Within DFT-PBEsol, IrPtGeSi3 (Cm, monoclinic) is found to have a density of states within about 0.4 eV of the Fermi level of 0.230 states/eV per atom. The point defect Ge_{Sn} in Sn3Sc5 (P63/mcm, hexagonal) (1 of 12 replaced) was studied in DFT-r2SCAN, where its density of states within about 0.4 eV of the Fermi level equals 0.660 states/eV per atom. Co substituting for Pt (4-fold site) in Ba2Pt3CuGe4 (C222) (1 in 9) was studied in optB88-vdW, where its density of states within about 0.4 eV of the Fermi level equals 0.548 states/eV per atom. Within vdW-DF-cx, the point defect V_{Sr}^{0} in Mg4SrBa (F-43m, cubic) (24-site supercell) is found to have a density of states within about 0.4 eV of the Fermi level of 0.848 states/eV per atom. Within HSE12, a neutral Ca-on-Au antisite in CaAu2In (Fm-3m) (32-atom cell) is found to have a density of states within about 0.4 eV of the Fermi level of 0.323 states/eV per atom. Sb substituting for Si (next to 6 Ni and 2 Si) in PtNi3Si4 (P21/m) (1 in 16) was studied in DFT-HSE06, where its density of states within about 0.4 eV of the Fermi level equals 0.226 states/eV per atom. Within DFT-PBEsol, the point defect V_{Pd}^{0} (site 2 of 2) in Zn8Pd4Y (C2/m, monoclinic) (26-site supercell) is found to have a density of states within about 0.4 eV of the Fermi level of 0.467 states/eV per atom. Within TM, In6N2P3Sb (Pm, monoclinic) is found to have a density of states within about 0.4 eV of the Fermi level of 0.100 states/eV per atom.